Computed values

| compound | space group | system | theory | remark | work function Φ [eV] |
|---|---|---|---|---|---|
| LaRhGa | - | film with its surfaces parallel to the (10$\bar{1}$0) planes, ≈12-Å-thick layer with the outermost La substituted by Zr, indices in the ordered crystal's lattice basis | r2SCAN | - | 3.64 |
| Sc$_5$Co$_4$Ga | P4/mmm | (101) surface, d$_{slab}$ = 9.2 Å | PBEsol | - | 3.70 |
| MnBiO$_4$ | Cmmm | (010) surface, d$_{slab}$ = 13.5 Å | r2SCAN | - | 6.04 |
| Ca$_4$Au$_2$Ge | R$\bar{3}$m | (10$\bar{1}$1) surface, d$_{slab}$ = 8.6 Å | r2SCAN | - | 2.63 |
| La9Ga4 | I4/m | (101) surface, 14.0 Å film | BEEF-vdW | - | 2.95 |
| vanadium diselenide | - | freestanding sheet | PBEsol | - | 5.50 |
| Zr$_5$TiZn$_6$ | Cmmm | (010) surface, d$_{slab}$ = 6.9 Å | HSE12 | - | 4.07 |
| Zr$_2$TiN | Immm | (100) surface, d$_{slab}$ = 6.6 Å | r2SCAN | - | 2.88 |
| Pd$_2$AuSi$_4$ | R$\bar{3}$m | (10$\bar{1}$1) surface, d$_{slab}$ = 10.0 Å | r2SCAN | - | 4.91 |
| WPt$_3$Ni | C2/c | (110) surface, d$_{slab}$ = 8.4 Å | HSE06 | - | 5.10 |
| AlSn$_4$ | Ccce | (001) surface, d$_{slab}$ = 13.2 Å | HSE06 | - | 4.29 |
| SrAgZn$_2$In | Imm2 | (100) surface, d$_{slab}$ = 4.3 Å | PBEsol | - | 3.44 |
| LaGa$_3$Al | I4mm | (100) surface, d$_{slab}$ = 9.0 Å | r2SCAN | - | 3.85 |
| AuAg$_4$In | - | film with its surfaces parallel to the (100) planes, ≈13-Å-thick layer with the outermost Ag substituted by Pd, indices in the ordered crystal's lattice basis | MGGAC | - | 4.66 |
| Au5Ag4Al | P4/mmm | (110) surface, 6.2 Å film | PBEsol | - | 4.70 |
| TiTaC | P3m1 | (11-20) surface, 4.6 Å film | optB88-vdW | doubtful | 3.29 |
| Hf$_2$TiC$_2$ | C2/m | (001) surface, d$_{slab}$ = 11.7 Å | PBEsol | - | 2.94 |
| CoGa2 | Cmcm | (001) surface, 12.1 Å film | r2SCAN+rVV10 | - | 4.34 |
| NiV$_2$S$_4$ | C2/m | (001) surface, d$_{slab}$ = 5.2 Å | AM05 | - | 5.08 |
| VW2Cr3 | P4/mmm | (110) surface, 8.4 Å film | vdW-DF-cx | - | 4.61 |
| PuRh$_3$ | Pm$\bar{3}$m | (111) surface, d$_{slab}$ = 9.1 Å | rev-vdW-DF2 | - | 4.22 |
| MgHfPt$_2$Sb$_2$ | I$\bar{4}$2d | (110) surface, d$_{slab}$ = 8.9 Å | SCAN+rVV10 | - | 4.29 |
| V2Ni3 | Cmcm | (001) surface, 8.2 Å film | r2SCAN | - | 4.72 |
| Ti$_3$Ru$_2$Au | P4/mmm | (101) surface, d$_{slab}$ = 11.6 Å | PBEsol | - | 3.84 |
| AgInTiS$_3$ | Cmcm | (010) surface, d$_{slab}$ = 7.6 Å | mBEEF | - | 4.44 |
| Ni$_2$AuSn | I4/mmm | (101) surface, d$_{slab}$ = 13.2 Å | vdW-DF3-opt1 | - | 4.87 |
| Ta2CS2 | - | neutral S vacancy in a sheet, 35-atom cell | r2SCAN+SOC | doubtful | 5.46 |
| TaW$_5$Mo | Fmm2 | (010) surface, d$_{slab}$ = 11.2 Å | r2SCAN | - | 4.80 |
| AuAg$_4$ | - | film with its surfaces parallel to the (10$\bar{1}$1) planes, ~10 Å thick ({733} of the parent cubic lattice) | WC | - | 4.36 |
| Y$_2$PdCuAl$_4$ | Amm2 | (010) surface, d$_{slab}$ = 8.5 Å | HSE06 | - | 3.95 |
| Sc$_5$AuAl$_4$ | P4/mmm | (101) surface, d$_{slab}$ = 9.9 Å | r2SCAN | - | 3.63 |
| FeIr$_2$Pd | R$\bar{3}$m | (11$\bar{2}$0) surface, d$_{slab}$ = 5.4 Å | vdW-DF | - | 4.68 |